Simulation summary

According to PBE+D3, a neutral In vacancy in zinc-blende InAs (F-43m) (32-atom cell, In-rich) (remark: doubtful: it includes the strain energy of another functional's geometry) has a ΔE_f of 3.47 eV.
At the r²SCAN level, a neutral O interstitial in wurtzite ZnO (P63mc) (36-atom cell, Zn-rich) (remark: doubtful: it includes the strain energy of another functional's geometry) shows a ΔE_f of 4.75 eV.
At the PBE level, a neutral W vacancy (site 1 of 2) in W3MoSi8 (Cmmm) (36-atom cell, from the pure elements) shows a ΔE_f of 3.15 eV.
At the PBE level, V_N⁰ in Al₆PN₂As₃ (P31m) (36-atom cell, from the pure elements) shows a ΔE_f of 3.18 eV.
According to PBE+D3(BJ), V_S⁰ (next to 3 Ga) in indium gallium sulfide InGaS₂ (R3m) (28-atom cell, from the pure elements) has a ΔE_f of 3.24 eV.
According to PET-OMat-S (machine-learned potential), V_P⁰ in In₃NPSb (P3m1) (24-atom cell, from the pure elements) has a ΔE_f of 1.50 eV.
According to MACE-MPA-0 (machine-learned potential), V_O⁰ (site 4 of 6) in gallium aluminum oxide Ga₃AlO₆ (Cm) (30-atom cell, from the pure elements) has a ΔE_f of 6.31 eV.
At the PBEsol level, Oᵢ⁰ in perovskite KMgF₃ (40-atom cell, from the pure elements) shows a ΔE_f of 3.43 eV.
At the MACE-MPA-0+D3(BJ) (machine-learned potential) level, Gaᵢ⁰ in gallium aluminum arsenide GaAl₂As₃ (I4̄m2) (30-atom cell, from the pure elements) shows a ΔE_f of 1.88 eV.
At the PBEsol level, V_Cu⁰ in copper chromium sulfide CuCr₂S₄ (I4₁/amd) (28-atom cell, from the pure elements) (remark: doubtful: it includes the strain energy of another functional's geometry) shows a ΔE_f of 1.43 eV.
At the LDA level, a neutral Nb-on-Te antisite (next to 3 Nb) in NbWTe4 (P-6m2) (24-atom cell, from the pure elements) (remark: doubtful: it includes the strain energy of another functional's geometry) shows a ΔE_f of 3.06 eV.
At the rSCAN level, Pb_S⁰ (site 1 of 3) in lead tin sulfide Pb₃Sn₂S₅ (C2/m) (30-atom cell, from the pure elements) (remark: doubtful: it includes the strain energy of another functional's geometry) shows a ΔE_f of 2.40 eV.
At the PET-MAD-S 1.6 (machine-learned potential) level, V_W⁰ in WMoGe₂Si₂ (Cmmm) (36-atom cell, from the pure elements) shows a ΔE_f of 2.63 eV.
According to MS2, Bᵢ⁰ in zirconium niobium boride ZrNb₃B₈ (P6/mmm) (24-atom cell, from the pure elements) (remark: doubtful: it includes the strain energy of another functional's geometry) has a ΔE_f of 6.52 eV.
At the PBE level, a neutral Ga-on-In antisite in InGa3TeSe3 (P3m1) (under -0.75% of biaxial strain in the (0001) plane (on the ordered crystal's own axes), 32-atom cell, from the pure elements) (remark: doubtful: it includes the strain energy of another functional's geometry) shows a ΔE_f of -0.30 eV.
According to LDA, Ir_Hf⁰ (10-fold site) in Hf-Ir-Ag-Sn compound Hf₂IrAgSn₂ (R3m) (24-atom cell, from the pure elements) has a ΔE_f of 4.27 eV.
At the r2SCAN+D3(BJ) level, Ca_Mg⁰ in calcium magnesium hafnium phosphide CaMgHf₂P₄ (P4/mmm) (64-atom cell, from the pure elements) shows a ΔE_f of -1.23 eV.
According to PBE+D4, Pᵢ⁰ in P (Cmce) (48-atom cell, from the pure elements) (remark: doubtful: it includes the strain energy of another functional's geometry) has a ΔE_f of 2.16 eV.
According to PBE+D3(BJ), V_In⁰ (next to 2 P and 2 Sb) in In₃P₂Sb (I4̄m2) (30-atom cell, from the pure elements) (remark: doubtful: it includes the strain energy of another functional's geometry) has a ΔE_f of 1.93 eV.
At the PET-OMat-S (machine-learned potential) level, Pt_Co⁰ in Rh-Co-Pt-Al compound RhCoPtAl₃ (P4mm) (24-atom cell, from the pure elements) shows a ΔE_f of -0.58 eV.
At the rVV10 level, V_Se⁰ (site 3 of 5) in W₄Se₅Te₃ (P1) (24-atom cell, from the pure elements) shows a ΔE_f of 2.98 eV.
According to r2SCAN+rVV10, V_W⁰ (site 3 of 3) in W₂S₃Se (P6̄m2) (36-atom cell, from the pure elements) (remark: doubtful: it includes the strain energy of another functional's geometry) has a ΔE_f of 6.35 eV.
According to PBEsol, V_O⁰ in gallium aluminum oxide GaAlO₃ (R3̄) (40-atom cell, from the pure elements) has a ΔE_f of 5.41 eV.
At the PBE level, V_Cd⁰ in MgCdSSe (P3m1) (36-atom cell, from the pure elements) shows a ΔE_f of 3.40 eV.